Computed values

Ag$_8$Mg$_3$Ga$_4$WF$_{28}$ (P1, no. 1) by r2SCAN → calculated E$_g$ 0.15 eV
Zn2TaN3 (P31m) by HSE06 → net magnetization 0.00 Bohr magnetons per atom
SrFeIrO6 (P312) by r2SCAN → shear modulus μ 45 GPa, Young's modulus (Y) 119 GPa
Ca$_3$Ni$_4$Ga$_4$ (I$\bar{4}$3m, no. 217) by r2SCAN → shear modulus μ 41 GPa, Young's modulus (Y) 107 GPa
NaCa$_2$GeO$_4$F (P1, no. 1) by HSE06 → net magnetization 0.00 Bohr magnetons per atom
Sr$_7$Ti$_6$Ir$_2$VO$_{24}$ (P1, no. 1) by HSE06 (remark: the magnetic order is undecided) → maximum magnetic moment on an individual atom 1.54 Bohr magnetons, magnetization 0.02 T, FM stabilisation energy against the most favourable competing order 0.0 meV per magnetic atom
Zr16Ta8AgC16 (P-1), no spin by r2SCAN → calculated E$_g$ 0.00 eV
Ga$_3$Ge (Fm$\bar{3}$m, no. 225) by r2SCAN → calculated E$_g$ 0.00 eV